Relaxed structures from a DFT study of an ordered monolayer of the phosphonic acid C12H27O3P (R-PO(OH)2 → RPO3H* + ½ H2, R = dodecyl) on bare Al(111)

They can include metastable forms, forms that only their symmetry keeps from distorting, and reference structures, such as a clean host or a free molecule. Many lattices were held, and may come from another functional. Learned potentials proposed many of the starting structures, and made any amorphous part.

A slab (16 Al, 12 C, 26 H, 3 O and 1 P atoms), relaxed in rev-vdW-DF2 with the first 8 atoms held:
58
Lattice="-5.6405 0 0 0 -4.8848 0 0 0 48" pbc="T T F"
Al -2.82 -3.257 1
Al 0 -3.257 1
Al -4.23 -0.814 1
Al -1.41 -0.814 1
Al -4.23 -4.071 3.303
Al -1.41 -4.071 3.303
Al -2.82 -1.628 3.303
Al 0 -1.628 3.303
Al -1.426 -2.462 5.643
Al -5.625 -0.013 5.637
Al -2.861 -4.843 5.706
Al -4.195 -2.405 5.669
Al -5.601 -3.281 7.887
Al -1.431 -0.864 7.876
Al -4.281 -0.853 8.247
Al -2.765 -3.275 8.284
O -4.308 -0.628 10.15
O -2.707 -3.489 10.256
H -2.186 -1.81 10.914
P -3.237 -4.767 10.953
O -2.027 -0.884 11.255
H -4.849 -2.481 11.936
H -0.284 -3.848 12.242
C -3.833 -4.302 12.581
C -5.022 -3.333 12.619
H -2.958 -3.86 13.093
H -4.065 -0.353 13.121
H -0.667 -1.018 13.533
H -1.712 -2.37 13.934
C -5.237 -2.832 14.051
C -0.77 -1.869 14.23
H -4.308 -2.332 14.393
H -5.367 -3.699 14.728
H -1.971 -4.427 15.182
H -3.014 -0.906 15.597
C -0.897 -1.358 15.666
C -2.069 -0.399 15.876
H -5.595 -0.85 15.955
H -0.995 -2.217 16.359
H -3.281 -2.962 16.814
C -2.181 -4.762 17.308
H -4.302 -4.332 17.257
C -3.36 -3.811 17.521
H -1.24 -4.245 17.581
H -2.265 -0.731 18.007
H -4.578 -1.487 18.456
C -3.462 -3.276 18.949
H -5.586 -2.863 18.907
H -2.523 -2.749 19.208
C -4.647 -2.335 19.165
H -3.533 -4.125 19.656
H -0.281 -0.022 20.088
C -4.751 -1.795 20.593
H -1.256 -1.408 20.62
H -3.818 -1.258 20.846
C -0.31 -0.869 20.793
H -4.813 -2.644 21.299
H -0.343 -0.457 21.814
